{"compound": "monocation [Sc(HO₂)(OH)(H₂O)₄]⁺ in water solution", "system": "pentagonal bipyramidal, singlet, ligand bound by 1 O and 1 OH, protonated at coordinated O; ligand, in any protonation state: peroxide", "method": "B3LYP-D4/C-PCM with 12 explicit outer waters", "mean bond length from Sc to the ligand's O [Å]": 2.064, "mean bond length from Sc to the ligand's OH [Å]": 2.238, "mean bond length from Sc to hydroxide [Å]": 1.998, "mean bond length from Sc to water [Å]": 2.226, "number of hydrogen bonds donated to the outer waters": 8, "number of hydrogen bonds accepted from the outer waters": 4}